First-principles data

| compound | symmetry | method | Drude plasma frequency [eV] |
|---|---|---|---|
| Ni$_{3}$Si$_{2}$Y | P6/mmm | r²SCAN, from the optical spectrum | 4.92 |